Computed values

HSE06 gives In substituting for Sn in Rh7Sn [Fm-3m] (1 in 4) (remark: doubtful) a substitution energy of 0.48 eV.
HSE06 gives Pb at the Al position (site 6 of 6) in triclinic Al6PAsSb4 [P1, #1] (1/24 substitution) (remark: doubtful) a substitution energy of 1.85 eV.
LDA gives Sb at the Sn position in hexagonal Zr5Sn3P [P63/mcm, #193] (1/12 substitution) (remark: doubtful: it includes the strain energy of another functional's geometry) a substitution energy of -0.44 eV.
MACE-MPA-0 (machine-learned potential) predicts that S at the I position in cubic Rb3OI [Pm-3m, #221] (1/8 substitution) has a substitution energy of 0.44 eV.
PBEsol predicts that Ga substituting for Cd (site 2 of 2) in Pb4Cd3SeTe6 [P-1] (1 in 6) has a substitution energy of 0.38 eV.
PBEsol predicts that As at the Ge position (next to 2 Ge, 3 Si and 5 W) in triclinic ordered W0.8Mo0.2GeSi [P1, #1] (1/10 substitution) has a substitution energy of 0.35 eV.
optB88-vdW predicts that F substituting for O in Ba2LaIrO6 [R-3] (1 in 18) (remark: doubtful: it includes the strain energy of another functional's geometry) has a substitution energy of -1.19 eV.
SOGGA11 predicts that Ti at the vanadium position in tetragonal VW3Cr4 [P4/mmm, #123] (1/4 substitution) (remark: doubtful: it includes the strain energy of another functional's geometry) has a substitution energy of 0.09 eV.
PET-OMat-S (machine-learned potential) predicts that Ta at the Ti position (next to 1 Al, 12 Fe and 3 Ti) in trigonal Ti3Fe8Al [P3m1, #156] (1/9 substitution) has a substitution energy of 0.22 eV.
PBEsol predicts that N at the O position (site 1 of 2) in rhombohedral La3YO6 [R-3, #148] (1/24 substitution) has a substitution energy of 5.62 eV.
LDA predicts that Au at the Ir position in trigonal RuIr2Si2 [P-3m1, #164] (1/12 substitution) (remark: doubtful: it includes the strain energy of another functional's geometry) has a substitution energy of 0.67 eV.
r²SCAN predicts that Au substituting for Pd in La2PdAgSb4 [P-4m2] (1 in 4) has a substitution energy of 0.22 eV.
HSE06 predicts that Ge at the Al position (next to 8 Al and 4 V) in orthorhombic VAl2 [Fddd, #70] (1/32 substitution) has a substitution energy of 0.44 eV.
r²SCAN predicts that Li at the Au position (9-fold site) in tetragonal BaAu3Si [I4mm, #107] (1/15 substitution) has a substitution energy of -0.01 eV.
BEEF-vdW predicts that Cd at the Zn position in wurtzstannite copper zinc silicon selenide (1/4 substitution) (remark: doubtful: it includes the strain energy of another functional's geometry) has a substitution energy of 0.20 eV.
r²SCAN gives W at the Ti position (next to 8 Ti and 4 Zn) in tetragonal Ti4AuZn [P4/mmm, #123] (1/16 substitution) a substitution energy of 1.12 eV.